DFT results

crystal & symmetry & case & theory & remark & result \\
\hline
Cs₂CuI₃ & Cmcm, #63 & Ba-on-Cs substitution (BaCs) & the study of a defect in HSE06 (on r2SCAN+rVV10's structures) & - & HSE06-calculated depth ΔE of the deepest defect level from the closer of E_c and E_v 0.26 eV; HSE06 donor level below the CBM 0.26 eV \\
scheelite-type RbTcO₄ & - & F-on-O substitution (FO) & the study of a defect in HSE06 (on r2SCAN's structures) & - & HSE06-calculated depth ΔE of the deepest defect level from the closer of E_c and E_v 2.02 eV; HSE06 donor transition level of the dopant below the conduction-band minimum 2.02 eV \\
ErVO4 & I41/a & Mo on V's site & the study of a defect in HSE06 (on r2SCAN's structures) & 4f levels left out & HSE06-calculated depth ΔE of the deepest defect level from the closer of E_c and E_v 0.86 eV; HSE06 donor transition level of the dopant below the conduction-band minimum 0.86 eV \\